Computed values

| Formula | Symmetry | System | Functional | Remark | Result |
|---|---|---|---|---|---|
| Hf3ScC2O2 | P3m1, no. 156 | - | RPA@r²SCAN | - | ΔH_f -1.86 eV per atom |
| RuZr5N5 | C2/m | -1.5% uniaxial strain along [100] | DFT-r2SCAN | - | theoretical E_gap 0.00 eV |
| Pt4S | P-421c, no. 114 | - | LAK | doubtful: the average over energy may be far from the value at the Fermi level itself, and can even change the other way | electronic DOS in a window of about ±0.2 eV centered on the Fermi energy 0.461 states/eV per atom |
| SnCd4Se5 | I-4, no. 82 | - | MACE-MPA-0 (machine-learned potential) | - | ΔH_f -0.53 eV per atom |
| Ni5Pt2Fe3 | P3m1, no. 156 | - | DFT-r2SCAN | - | theoretical E_gap 0.00 eV |
| Ga2Fe5Si | I4/mmm, no. 139 | -1.5% biaxial strain in the (001) plane | DFT-r2SCAN | - | net spin moment 1.15 μB/atom |
| AuAg3La4 | P4/mmm, no. 123 | - | WC | - | electronic DOS in a window of about ±0.2 eV centered on the Fermi energy 1.088 states/eV per atom |
| Pt2VS2Se4 | P-3m1, no. 164 | no spin | r²SCAN+D3(BJ) | - | electronic DOS in a window of about ±0.4 eV centered on the Fermi energy 0.552 states/eV per atom; relative energy vs. FM start 466.1 meV per V atom |
| InPd5Lu4 | P4/mmm, no. 123 | - | r²SCAN+SOC | - | electronic DOS in a window of about ±0.2 eV centered on the Fermi energy 0.541 states/eV per atom |
| Pb5MgSe6 | C2/m | - | DFT-r2SCAN | - | ΔH_f -0.79 eV per atom |
| Ti3ZrSi3Ge | Pm, no. 6 | - | DFT-PBEsol | - | mean atomic volume 15.5 Å³/atom |
| CeOI2 | R3m, no. 160 | - | MS0 | - | theoretical E_g (direct) 0.355 eV |
| MgTiGa2 | P4/mmm | - | DFT-PBEsol | - | bulk modulus K 93 GPa |
| ZnGaCuPt | F-43m, no. 216 | on the lattice of PtCuGaAl | mBEEF | - | electronic DOS in a window of about ±0.2 eV centered on the Fermi energy 0.265 states/eV per atom; mean Fermi velocity ⟨v_F⟩ 11.81 10⁵ m/s |
| Al7Cd2Y3 | R-3m, no. 166 | - | PET-MAD-S 1.6 (machine-learned potential) | - | elastic stiffness c44 28.79 GPa; polycrystalline Poisson's ratio ν (Hill average) 0.302; isotropic aggregate V_P 5.061 km/s; v_t (polycrystal) 2.696 km/s; θ_D from elastic constants 328.7 K |
| LaNi2SiN | Cmcm | - | DFT-r2SCAN | - | ΔH_f -0.85 eV per atom |
| NiAu6Co2 | Fmmm, no. 69 | - | PBEsol+DMFT | - | largest paramagnetic-state d-shell local moment at long times 1.814 μ_B; instantaneous d-shell moment (maximum over sites) 1.938 μ_B |
| Pu2SOBr2 | P-4m2, no. 115 | - | DFT-PBEsol | - | ρ_calc 8.466 g/cm^3; mean nearest-neighbour distance 2.790 angstrom; unit-cell parameter a 4.557 angstrom; unit-cell edge length c 6.575 angstrom; avg. 1NN shell distance (Br site) 2.996 angstrom |
| ZnV4C2As | P-6m2, no. 187 | - | DFT-HSE06 | - | ΔH_f -0.57 eV per atom |
| Sn4SiGe3 | R3m, no. 160 | -1.5% uniaxial strain along [0001] | GFN1-xTB (tight binding) | - | mean atomic volume 28.1 Å³/atom |
| V2MoN | P4/nmm, no. 129 | - | DFT-HSE06 | - | ΔH_f -0.40 eV per atom |
| Zn8Se5STe2 | F222 | - | PET-MAD-S 1.6 (machine-learned potential) | - | mean atomic volume 19.9 Å³/atom |
| Ga3AlNSb3 | Pmm2 | - | DFT-r2SCAN | - | electronic DOS in a window of about ±0.2 eV centered on the Fermi energy 0.118 states/eV per atom |
| GaSrSiH | P3m1, no. 156 | -2.4% biaxial strain in the (10-10) plane | DFT-HSE06 | doubtful | directionally averaged hole effective mass (harmonic mean) 0.770 m₀ |
| Te | Pm-3m, no. 221 | - | HSE03 | - | electronic DOS in a window of about ±0.2 eV centered on the Fermi energy 0.542 states/eV per atom; mean Fermi velocity ⟨v_F⟩ 16.36 10⁵ m/s |
| MoPt2Se5Te | Cm | +0.75% uniaxial strain along [010] | r²SCAN+rVV10 | - | longest Mo bond length in the first coordination shell 3.067 angstrom; average transverse strain -0.217 % |
| Mn3AlB4 | Pmmm | +1% biaxial strain in the (001) plane | DFT-PBEsol | - | net spin moment 0.27 μB/atom |
| RbLiMoO4 | P63 | - | AM05 | doubtful | electron effective mass 5.07 m₀ |
| Al5Co2Ti | I4/mmm, no. 139 | - | vdW-DF-cx | - | electronic DOS in a window of about ±0.2 eV centered on the Fermi energy 0.528 states/eV per atom |
| Na3TaSe4 | I-42m | - | MACE-MPA-0 (machine-learned potential) | - | frequency of the lowest Γ-point optical mode (negative values denote imaginary frequencies) 30.09 1/cm |
| Ni4Pt4MnFe | P4mm, no. 99 | - | PET-OMat-S (machine-learned potential) | not the ground state | frequency of the lowest Γ-point optical mode (negative values denote imaginary frequencies) 44.64 1/cm |
| AlRe2V3 | P4/mmm, no. 123 | - | optB88-vdW | - | theoretical E_gap 0.00 eV |